Simulation summary

r2SCAN meta-GGA gives the (11-20) surface of RbNaHg2Br6 in R-3 (10.7 Å film) (remark: doubtful: the cells may differ in a second way, such as a distortion that only some of them made, so their differences needn't come from the stated change) an E_vac − E_CBM of 3.93 eV.